First-principles data

When a Ga atom (bonded to 4 O; 3.52 Å from the defect) at an O vacancy holding two H (charge +2; as one H on metal and a hydroxyl; the missing O was bonded to 2 Ga; nearest metals Ga at 1.8 Å, Ga at 2.0 Å, Ga at 2.7 Å, In at 3.3 Å and In at 3.5 Å) in amorphous In-Ga-O with In:Ga = 1:2 is calculated with DFT (r2SCAN) (remark: not checked against measurements; a learned potential made the glass; without the cell's charged background, about 0.2 eV higher per unit of positive charge; with the core hole its sign may differ), the initial-state Ga 1s binding-energy shift (relative to its element's mean in the defect-free film) is 0.46 eV and the initial-state Ga 1s binding-energy shift (relative to the same atom without the defect) is 0.11 eV.
We ran PBEsol on r²SCAN+rVV10 geometries on a vacuum-separated HfO2 (-111) slab containing 5 cation layers and constructed from the monoclinic structure (space group P21/c) (each surface carrying 1 added HF per 44 Å²) (remark: not checked against measurements; sensitive to the arrangement of H) and found that its magnitude of the difference between its faces' vacuum levels is 0.00 eV.
When Si-terminated IrSi(011) (axes b < a < c) with 16.5 Si per nm² preadsorbed plus adsorbed atomic Ir (A = 1.57 nm²) is calculated with rev-vdW-DF2 (remark: the surface itself rearranges), the net Bader charge on the adsorbate is -1.63 e, the work function change on adsorption is -0.05 eV and the highest harmonic wavenumber of the adsorbate is 166 cm-1.
When (Mg, Ta)-codoped t-HfO2 (P42/nmc) with dopants on 3.12% and 6.25% of cation sites, respectively (zero external stress, random alloy modelled by one Hf29Ta2MgO64 SQS) is calculated with r²SCAN+rVV10 (remark: this method missed its lab check; the tetragonal cell is distorted, and is tetragonal only on average; the cell is held, and may deform if free; functionals disagree widely), the mean static permittivity (at fixed strain) is 93.0, the lowest principal static permittivity (at fixed strain) is 17.8, the middle principal static permittivity (at fixed strain) is 72.7 and the highest principal static permittivity (at fixed strain) is 188.6.
When a Zn atom (bonded to 4 O; 3.78 Å from the defect) at an O vacancy (charge +2; the missing O was bonded to 3 Ga; nearest metals Ga at 1.8 Å, Ga at 2.2 Å, Ga at 2.5 Å, Zn at 2.9 Å and Zn at 3.8 Å) in amorphous Ga-Zn-O with Ga:Zn = 1:1 is calculated with DFT (r2SCAN) (remark: not checked against measurements; a learned potential made the glass; includes a lasting rearrangement of the glass; without the cell's charged background, about 0.2 eV higher per unit of positive charge; with the core hole its sign may differ), the initial-state Zn 1s binding-energy shift (relative to its element's mean in the defect-free film) is 0.02 eV and the initial-state Zn 1s binding-energy shift (relative to the same atom without the defect) is -0.13 eV.
We ran r²SCAN molecular dynamics on the recoil ejection of ZnBr from the surface of rearranged form of amorphous InGaZnO4 with OH, then modified (OH replaced by Br: 6.9 per nm²) (kick along the outward normal to the group ZnBr as a whole with ligands that it shared with its neighbours, which has 2 Zn-O, 1 Zn-Br, 1 Br-In and 1 Br-Zn bonds to the surface and whose Zn lies 1.66 Å below the highest atom, 1.16 nm² cell at 0 K, one trajectory after a recoil of 4.775 eV, the departing fragment being the kicked atoms with any ligands that hung on them, less any that have broken away) (remark: may be off, as the trajectory didn't conserve energy well; a learned potential made the glass) and found that its force pulling the departing fragment back (at 218.04 fs) is 0.95 eV/Å, its force pulling the departing fragment back (at 269.03 fs) is 0.32 eV/Å, its force pulling the departing fragment back (at 326.03 fs) is -1.68 eV/Å, its force pulling the departing fragment back (at 371.03 fs) is 1.52 eV/Å, its force pulling the departing fragment back (at 449.03 fs) is -0.79 eV/Å and its force pulling the departing fragment back (at 524.03 fs) is -0.83 eV/Å.
We ran DFT (LDA) on monolayer Al2Te3 in the α-In2Se3 structure (in a form with sixfold metals and the middle anion off-centre, on its own relaxed lattice) (remark: not checked against measurements; the gap closes away from the polar form, so it's sensitive to the k-mesh) and found that its energy relative to the polar form is -0.51 meV per 5-atom cell.
When an ordered monolayer of C6H6O (R-OH → RO* + ½ H2, R = phenyl) on Ru(0001) (clean surface) is calculated with BEEF-vdW on rev-vdW-DF2 geometries (remark: not checked against measurements; a small difference, which magnifies errors; at one density or more, a ring has leant over, and binds through its carbons), the reaction energy per added molecule (on going from 3.17 to 3.97 per nm², negative if favourable) is -2.5 eV and the reaction energy per added molecule (on going from 3.97 to 4.54 per nm², negative if favourable) is 2.7 eV.
We ran r²SCAN+rVV10 on the band of the Al-N stretch of N bonded to Al and two C (mixed with the motion of the slab's own bonds; symmetric N-C stretch of CH3 bonded to N; one mode per cell) at the reacting site after the step SiMe2(NMe2)2 → SiMe2(NMe2)* + NMe2* on clean α-Al2O3(0001) surface (simulation cell of 1.4 nm²) (remark: other bonds also changed, which the equation doesn't show; the product may have lower forms) and found that its mean length of the stretching bonds is 1.820 Å and its Cartesian force constant between the bond's two atoms (along the bond) is 15.9 eV/Å².
We ran DFT (r2SCAN) on an In atom (bonded to 5 O; to 6 O without the defect; 2.45 Å from the defect) at an O vacancy (charge 0; the missing O was bonded to 3 In and 1 Ga; nearest metals In at 1.5 Å, Ga at 1.8 Å, In at 2.3 Å, In at 2.4 Å and Zn at 3.0 Å) in amorphous In-Ga-Zn oxide (In:Ga:Zn = 3:1:2) (remark: not checked against measurements; a learned potential made the glass; it may ionize in a larger cell; with the core hole its sign may differ) and found that its initial-state In 1s binding-energy shift (relative to its element's mean in the defect-free film) is 0.30 eV and its initial-state In 1s binding-energy shift (relative to the same atom without the defect) is 0.20 eV.
When a V_N–2H complex near the Si3N4/Si(001) interface (at a depth of 3.7 Å in amorphous Si3N4 from interface 1) is calculated with DFT (r2SCAN) (remark: one site in one model; one charge is only metastable; the passivant doesn't stay bonded at the defect; the same calculation in HSE06 missed its lab check), the transition level above valence band of Si (+1/0) is 1.32 eV.
We ran r²SCAN-D4/SMD//B3LYP-D4 on Ti-O bond breaking by HCl(aq) in TiO2 modeled as a Ti(OH)2F-OTi(OH)3 cluster (explicit solvation by 3 extra waters, 1 molar etchant in preassociated form, bond from metal to entering group formed first) (remark: this method missed its lab check; the change with temperature is unreliable; a lower path may exist; the metal has fewer neighbors than in many solids, so may react far more easily than its film; the metal may hold too few waters; ωB97M-V's barriers on metals are below measured ones; forms with a further bridge, which can be much lower, were left out) and found that its log10 of the Eyring rate per bond in s⁻¹ (80 °C, 1 mol/L of preassociated etchant) is 6.0.
We ran r²SCAN+rVV10 on one Ar atom in amorphous La2Si2O7 network (at one cell's bottleneck, in a ring of 2 La, 4 Si and 6 O atoms, centred 1.58 Å from the nearest atom of the undisturbed glass, closest contact Ar to Si 2.64 Å, at the transition state) (remark: a learned potential made the glass; bonds of the glass change; one of the path's saddles is unconfirmed, so the barrier may be too low) and found that its harmonic wavenumber of the guest with the glass held still (highest mode) is 300 cm-1 and its harmonic wavenumber of the guest with the glass held still (2nd highest mode) is 170 cm-1.
We ran DD-r²SCAN on a defect pair of Si-site C and Si-site Ti in beta-silicon nitride (spin-polarized, total moment 1 μB at charge state +1 and 0 μB at charge state 0, not the lowest-energy structure but a metastable one at charge state +1) and found that its transition level above valence band (+1/0) is 0.65 eV and its transition level below conduction band (+1/0) is 6.30 eV.
We ran r²SCAN+rVV10 on 5-atom indium cluster on the (111) surface of silver (lowest-energy 2D structure, lying flat) and found that its shortest In-In distance within the cluster is 3.00 Å, its shortest distance to a surface Ag atom is 2.80 Å, its net Bader charge on the cluster is 0.92 e, its net Hirshfeld spin moment on the cluster is 0.0 μB and its adhesion energy against the free cluster frozen in this shape (positive if bound) is 6.93 eV.
When vacancy-mediated Al self-diffusion in cubic purple plague (Fm-3m, cubic) (self-diffusion, μ limits set by elemental reference phases or by vacancy formation energy reaching zero, no competing compounds included) is calculated with DFT (r2SCAN) (remark: this method missed its lab check; diffusion in real samples may be far faster), the activation energy of diffusion with equilibrium vacancies (Au-rich) is 2.27 eV and the activation energy of diffusion with equilibrium vacancies (Al-rich) is 3.00 eV.
We ran DFT (r2SCAN) on a Zn atom (bonded to 4 O; 2.39 Å from the defect) at interstitial H (charge +1; as a hydroxyl; nearest metals Zn at 2.4 Å, Zn at 2.5 Å, Zn at 2.5 Å, Zn at 2.6 Å and In at 2.7 Å) in amorphous In-Zn-O with In:Zn = 1:5 (remark: such values missed their lab check; a learned potential made the glass; the sign means little, as η is near 1) and found that its quadrupole coupling C_Q of ⁶⁷Zn is 18.6 MHz and its field-gradient asymmetry η is 0.96.
We ran PBEsol on r²SCAN geometries on an extra Mn atom in hydrogenated amorphous silicon nitride (SiN:H) with 20% H (charge +2, Fermi level at mid-gap, mean over cells' lowest sites) (remark: not checked against measurements; the glass is a bond-switching model; the guest binds to a flaw of the glass in some cells) and found that its solution energy (against bulk Mn) is 2.54 eV and its solution energy (against a free Mn atom) is -2.01 eV.
We ran r²SCAN ΔSCF on r²SCAN+rVV10 geometries on an N atom (in C6H18N3Zr; bonded to 2 C and Zr; one of 2 alike) of the adsorbed product of the step Zr(NMe2)4 → Zr(NMe2)3* + NMe2* on bare Ge(100) in the p(2×2) buckled-dimer reconstruction (at a coverage of 0.78/nm²) (remark: not checked against measurements; the product may have lower forms) and found that its core-level N 1s binding-energy shift (relative to N bonded to 2 C and Zr in gaseous Zr(NMe2)4) is 0.29 eV, its initial-state part of the N 1s shift (relative to N bonded to 2 C and Zr in gaseous Zr(NMe2)4) is 1.91 eV and its final-state (screening) part of the N 1s shift (relative to N bonded to 2 C and Zr in gaseous Zr(NMe2)4) is -1.62 eV.
When an ordered monolayer of the carboxylic acid C12H25NO2 (R-COOH → RCOO* + ½ H2, R = 11-aminoundecyl) on Cu(100) (clean surface) (packing density 4.51 molecules/nm², 2 per supercell) is calculated with rev-vdW-DF2, the number of gauche bonds in the tails is 0 per cell, the mean number of bonds to the surface is 2.5 per molecule and the mean bond length from the molecule's O to the surface's Cu is 2.03 Å.
When gaseous Zr(OEt)2 (name: diethoxozirconium) is calculated with binary-encounter-Bethe (BEB) theory on G0W0 levels//ωB97X-D3(BJ) (remark: not checked against measurements; a ground state's spin is unsure; spin-contaminated), the total electron-impact ionization cross section at 8 eV is 1.26 Å², the total electron-impact ionization cross section at 10 eV is 2.28 Å², the total electron-impact ionization cross section at 12 eV is 3.43 Å², the total electron-impact ionization cross section at 15 eV is 5.62 Å², the total electron-impact ionization cross section at 20 eV is 9.98 Å² and the total electron-impact ionization cross section at 30 eV is 16.0 Å².
When gaseous NbCl2I3 is calculated with ωB97X-D3(BJ), the dipole moment is 0.01 D.
We ran transition-state theory on r²SCAN+rVV10 on the reaction Si-H* + ZrCp(NMe2)3 → Si-Zr(C5H5)(NMe2)2* + HNMe2 (ligand exchange on a hydrogen-ended surface) on Si0.5Ge0.5(100)-(2×1), with one H on each dimer atom (1.22 nm² cell) (remark: not checked against measurements; a lower path may exist; one random arrangement of the alloy) and found that its log10 of the rate constant of crossing the barrier in s⁻¹ (from the adsorbed state, 100 °C) is 5.7, its log10 of the rate constant of crossing the barrier in s⁻¹ (from the adsorbed state, 200 °C) is 7.2, its log10 of the rate constant of crossing the barrier in s⁻¹ (from the adsorbed state, 300 °C) is 8.1 and its log10 of the rate constant of crossing the barrier in s⁻¹ (from the adsorbed state, 400 °C) is 8.8.
When a single Ga_Al defect 5.7 Å beneath the Al-terminated NiAl(100) surface is calculated with rev-vdW-DF2, the height of Ga above the clean surface's top atoms is -5.73 Å, the displacement of Ga from the lattice site is 0.00 Å, the distance from Ga to the nearest Ni is 2.49 Å, the distance from Ga to the nearest Al is 2.88 Å, the Bader charge of Ga is 0.18 e and the largest displacement of a host atom is 0.01 Å.
We ran harmonic transition-state theory on RPBE//rev-vdW-DF2 on the reaction Rh(C2H4)(acac)* → Rh(acac)* + C2H4* on Rh(100) (acac: acetylacetonate) and found that its log10 of the forward rate constant in s⁻¹ (200 °C) is 5.1, its log10 of the forward rate constant in s⁻¹ (300 °C) is 6.4, its log10 of the forward rate constant in s⁻¹ (400 °C) is 7.3 and its log10 of the backward rate constant in s⁻¹ (300 °C, per site at unit coverages) is 9.0.
When Ti(CH3)Cl3* dissociation to Ti(CH3)Cl2* + Cl* on the (110) face of Al-terminated Al3Ti carrying 7.1 CH3 per nm² (A = 1.4 nm²) is calculated with harmonic transition-state theory on optB88-vdW//rev-vdW-DF2 (remark: the same calculation in rev-vdW-DF2 missed its lab check on clean surfaces' barriers; an adsorbed state may be short-lived; the layer has a lower arrangement that the search missed; the surface itself rearranges; the layer rearranges into a higher form than its reference, and a lower one may exist; the search may have missed a lower arrangement of the layer; the layer is metastable; a lower path may have been missed; only an estimate, as no saddle converged; may be too fast, as any rise to the separated fragments isn't counted), the log10 of the forward rate constant in s⁻¹ (200 °C) is -6.9, the log10 of the forward rate constant in s⁻¹ (300 °C) is -3.7 and the log10 of the forward rate constant in s⁻¹ (400 °C) is -1.5.
When the reaction O-Fe(iPr-amd)* + H2 → O-FeH* + HiPr-amd (co-reactant's ligand exchange; following O-H* + Fe(iPr-amd)2 → O-Fe(iPr-amd)* + HiPr-amd; the grafted Fe is bonded to one O and one OH of the surface; iPr-amd = N,N'-diisopropylacetamidinato) on hydroxylated α-cristobalite SiO2(101) with 4.9 single silanols per nm² (surface supercell of 1.63 nm²) is calculated with r²SCAN+rVV10, the zero-point correction to the activation barrier (from the adsorbed state) is 0.04 eV, the zero-point correction to the transition-state energy (relative to the separated reactants) is 0.10 eV, the zero-point correction to the adsorption energy before reaction is 0.06 eV and the zero-point correction to the reaction energy (from the separated reactants to the separated products) is 0.22 eV.
We ran DFT (r2SCAN) on interstitial Rh in amorphous Al3O3N (defect charge 0, energetically preferred site of each cell, arithmetic mean over cells) (remark: this method missed its lab check; a learned potential made the glass) and found that its distance from Rh to its nearest atom is 2.04 Å.
We ran HSE06 on r²SCAN+rVV10 geometries on Pca2₁ Hf0.5Zr0.5O2 with 3.12% Sr on cation sites, compensated by vacancies on 1.56% of O sites (on a (001) polar-phase template at +1% epitaxial strain, in its own energetically favored orientation, one Zr16Hf15SrO63 quasirandom configuration) (remark: not checked against measurements) and found that its energy relative to the polar Pca21 film is -4.5 meV per formula unit.
We ran r²SCAN+rVV10//rev-vdW-DF2 on the reaction AlH(Cp)* → AlH* + (Cp)* on Al-terminated D023-ZrAl3(110) (remark: the same calculation in rev-vdW-DF2 missed its lab check) and found that its activation barrier from the adsorbed reactant is 0.51 eV.
When a defect pair of Si-site As and H at an interstitial site in 4H-silicon carbide (hexagonal Si site, spin moment 0 μB in charge state +2 and 1 μB in charge state +1, metastable in charge state +1) is calculated with HSE06 + one-dimensional multiphonon theory (remark: one charge is never the lowest (negative U); the pair isn't bound at some charges; one vibration describes it poorly; from an extrapolated curve; near or past the s-wave limit, so it only shows fast capture; such values missed their lab check badly, and real capture can be far faster), the direct multiphonon capture cross-section at 300 K (electron capture at charge +2) is 9.7e-14 cm², the direct multiphonon capture cross-section at 150 K (electron capture at charge +2) is 1.9e-13 cm², the direct multiphonon capture cross-section at 450 K (electron capture at charge +2) is 6.4e-14 cm², the direct multiphonon capture coefficient at 300 K (electron capture at charge +2) is 1.9e-06 cm³/s and the activation energy of the capture cross-section near 300 K (electron capture at charge +2) is -0.03 eV.
We ran DFT (r2SCAN) on an additional He atom in a-MoN (in one cell, at the most stable site, with nearby atoms Mo 2.22, N 2.38, N 2.44, N 2.46, N 2.48, Mo 2.56 Å away, without zero-point energy) (remark: not checked against measurements; a learned potential made the glass) and found that its solution energy at the most stable site (per atom, from He gas) is 0.72 eV.